CaAg2GeCl6 (R3, No. 146) was studied in DFT-PBEsol, where its electron effective mass equals 1.25 m_0.
Pd2AuLa (R3m, No. 160) was studied in revTPSS, where its density of electronic states g(E) within roughly 0.2 eV on either side of the Fermi level equals 0.526 states/eV per atom and its average v_F equals 4.477 10⁵ m/s.
V6CN2 (P312, No. 149) was studied in PET-OMAD-S (machine-learned potential), where its mean atomic volume equals 10.3 Å³ per atom.
Rb2VMnF6 (Fm-3m) was studied in DFT (LDA), where its total magnetic moment per atom equals 0.20 μB/atom.
Ti4C3N (P4/mmm) was studied in HSE12, where its computed band gap equals 0.00 eV.
Within SOGGA, Ga6HfSc (P4/mmm, No. 123) is found to have a mean atomic volume of 16.3 Å³ per atom.
Within hybrid DFT (HSE06), Cd5S4Se (R3m, No. 160) (P = 4 GPa) is found to have a computed smallest valence-to-conduction band gap at the same k-point of 1.817 eV.
Within hybrid DFT (HSE06), Al5InAsSb5 (P3m1, No. 156) (P = 6 GPa) is found to have a frequency of the lowest Γ-point optical mode (negative values denote imaginary frequencies) of 30.00 cm-1.